* aqueous Si-O bond rupture in the Si(NHSiH₃)₂(OH)-OSiH₃ cluster model of Si oxynitride with H₃PO₄ as the etching species, 3 further explicit waters, etchant at 1 mol/L, associative path: ωB97M-V/SMD//B3LYP-D4 (remark: this method missed its lab check) ΔG of the reactant complex vs. separated reactants (25 °C) 20.3 kJ/mol, activation free energy from the separated reactants to the first transition state (Si–O bond formation) at 25 °C 45.7 kJ/mol, free energy of intermediate 1 (adduct) at 25 °C with respect to the separated reactants 10.3 kJ/mol, G(TS2) − G(separated reactants) for H transfer at 25 °C 25.6 kJ/mol, G(INT2, adduct) − G(separated reactants) at 25 °C 3.4 kJ/mol, Gibbs free energy of TS3 (Si-O bond formation) relative to the separated reactants at 25 °C 42.1 kJ/mol
* reaction Ru(tmm)(CO)3* → Ru(CO)3* + tmm* on Ru(0001) precovered with 10.1 H per nm², 1.59 nm² cell, tmm: trimethylenemethane: RPBE//rev-vdW-DF2 (remark: an adsorbed state may be short-lived; the search may have missed a lower arrangement of the layer; DFT didn't follow the whole path) intrinsic activation energy of the surface step, from the adsorbed reactant 0.67 eV
* alpha-TeO₂ (space group P4₁2₁2, #92), germanium substitutional on tellurium: DFT-HSE06 (remark: a further charge may be stable) highest thermodynamically stable charge state 0.00 e, lowest stable net charge -2 e
* amorphous SiO2 with 4.1 OH per nm², reaction O-H* + Hf(NMe2)4 → O-Hf(NMe2)3* + HNMe2 (Hf(NMe2)4 = tetrakis(dimethylamido)hafnium) at a full inhibitor layer of 2,2,6,6-tetramethyl-3,5-heptanedione (enol) (bound by Hthd + OH* → C11H19O2* + H2O; 1.4 per nm²), less one molecule per cell,, 1.45 nm² cell, gas at 10 Pa: transition-state theory on ωB97M-V//r2SCAN+rVV10 (remark: not checked against measurements; from a constrained structure, not a true saddle; one patch of a glass that a learned potential made; other bonds change too; the slab has a lower form; with estimated vibrations) log10 of the net rate per site in s⁻¹ at 150 °C, ignoring competing reactions 4.1, log10 of the net rate per site in s⁻¹ at 250 °C, ignoring competing reactions 3.8, log10 of the net rate per site in s⁻¹ at 350 °C, ignoring competing reactions 2.6
* adsorbate-free Mo(110), C atom (bonded to H and 2 C, and to 3 Mo of the surface; one of 2 alike) of intact adsorbed MgCp2, coverage 0.89 per nm²: RPBE ΔSCF on r2SCAN+rVV10 geometries (remark: not checked against measurements; partly dissociated, with a bond stretched by over 18%) core-level C 1s binding-energy shift (relative to C bonded to H, 2 C and Mg in gaseous MgCp2, after adding the adsorbate-free surface's work function) -0.78 eV
* GaMe adsorbed on bare Cu(111), coverage 1.14 per nm², intact: r2SCAN+rVV10 surface deformation energy 0.01 eV, E_def(adsorbate) 0.05 eV, ΔE_int of the deformed adsorbate and slab -2.86 eV, nonlocal dispersion component of E_ads -0.26 eV, ΔZPVE upon adsorption 0.07 eV, highest harmonic wavenumber of the adsorbate 3123 cm^-1
* zinc-blende InSb (space group F-43m), interstitial Ti: r2SCAN+rVV10 (remark: the spin is unsure; a lower state may be missing) number of unpaired electrons per defect of charge +3 1, number of unpaired electrons per defect of charge +2 2, number of unpaired electrons per defect of charge +1 3, on-site magnetic moment of Ti in the +3 charge state, integrated over the PAW sphere 1.01 Bohr magnetons, on-site magnetic moment of Ti in the +2 charge state, integrated over the PAW sphere 1.47 Bohr magnetons, on-site magnetic moment of Ti in the +1 charge state, integrated over the PAW sphere 1.92 Bohr magnetons
* a-HfO₂ (6.7 OH/nm²), reaction O-H* + BuCCH → O-(BuCCH·H)* (BuCCH = 1-hexyne), 1.19 nm² cell, gas at 10 Pa: transition-state theory on HSE06-D3(BJ)//r2SCAN+rVV10 (remark: r2SCAN+rVV10 missed its lab check on sticking probabilities; a lower path may exist; one patch of a glass that a learned potential made) log10 of the net rate per site in s⁻¹ at 150 °C, ignoring competing reactions -11.2, log10 of the net rate per site in s⁻¹ at 250 °C, ignoring competing reactions -9.4, log10 of the net rate per site in s⁻¹ at 350 °C, ignoring competing reactions -8.2, log10 of the net rate per site in s⁻¹ at 450 °C, ignoring competing reactions -7.3
* B on Se's site in free-standing monolayer 2H-WSe2: r2SCAN+rVV10 (remark: not checked against measurements) formation energy when neutral (from α-B and solid Se) 3.43 eV
* amorphous Si3N4 with 4.3 NH2 and 4.3 NH per nm², reaction N-H* + Ru(tmm)(CO)3 → N-Ru(CO)3(tmm·H)* (Ru(tmm)(CO)3 = tricarbonyl(trimethylenemethane)ruthenium) at a full inhibitor layer of benzoic acid (bound by PhCOOH + NH2* → C7H5O2* + NH3; 4.3 per nm²), less one molecule per cell,, 1.16 nm² cell, gas at 10 Pa: transition-state theory on ωB97M-V//r2SCAN+rVV10 (remark: not checked against measurements; from a constrained structure, not a true saddle; its edge-sharing tetrahedra may be unusually reactive; one patch of a glass that a learned potential made; the product can fall back, so it assumes a further step that takes 1 s; the slab has a lower form; the true top may be higher; with estimated vibrations) log10 of the net rate per site in s⁻¹ at 150 °C, ignoring competing reactions -29.8, log10 of the net rate per site in s⁻¹ at 250 °C, ignoring competing reactions -26.7, log10 of the net rate per site in s⁻¹ at 350 °C, ignoring competing reactions -24.6
* gas-phase dissociative ionization e⁻ + CH2=CMeCOOMe → CH3C(CH2)C(O)OCH2 + H⁺ + 2 e⁻, parent molecule: methyl methacrylate: r2SCAN-D4//ωB97X-D3(BJ) (remark: a structure keeps a stray imaginary mode) reaction threshold energy from thermochemistry at 0 K 17.54 eV
* clean amorphous InGaZnO₄ surface, etch step CHF3(g) → CHF2 (on 1 O) + F (on 1 Ga) (CHF3 breaking its C-F bond), 1.16 nm² cell: transition-state theory on ωB97M-V//r2SCAN+rVV10 (remark: not checked against measurements; a lower path may exist; one patch of a glass that a learned potential made) log10 of the rate per empty site in s⁻¹ for gas-phase reactant at 1 Torr crossing the barrier at 250 °C -11.5, log10 of the rate per empty site in s⁻¹ for gas-phase reactant at 1 Torr crossing the barrier at 600 °C -5.7, log10(k/s⁻¹) from the adsorbed state at 25 °C -22.8, log10(k/s⁻¹) from the adsorbed state at 250 °C -7.5, log10(k/s⁻¹) from the adsorbed state at 600 °C 0.8
* COOH* dissociation to CO* + OH* on NiSi₂(111)-Si: harmonic transition-state theory on RPBE//rev-vdW-DF2 log₁₀ of the forward rate constant k_f (s⁻¹) at 200 °C 5.0, log₁₀ of the forward rate constant k_f (s⁻¹) at 300 °C 6.4, log₁₀ of the forward rate constant k_f (s⁻¹) at 400 °C 7.3, lg(k_rev/s⁻¹) at 300 °C, site-normalised, unit coverages 1.5
* gas-phase abstraction Si(CH3)3(N(CH3)2) + OH → Si(CH3)3(N(CH2)(CH3)) + H2O: ωB97X-D3(BJ) r(O–H) for the bond formed in the second product 0.96 Å, MBO(O–H) for the new bond in the second product 1.00, q(O) (Hirshfeld, second product) -0.33 e
* gaseous Ta(NMe2)3, name: tris(dimethylamido)tantalum: ωB97X-D3(BJ) Hirshfeld charge of the tantalum atom 0.28 e, net Hirshfeld charge of each dimethylamido group -0.09 e
* gas-phase dissociative electron attachment e⁻ + C2H3F → CHF=CH + H⁻, parent molecule: fluoroethylene: ωB97M-V//ωB97X-D3(BJ) (remark: not checked against measurements) reaction threshold energy from thermochemistry at 0 K 4.15 eV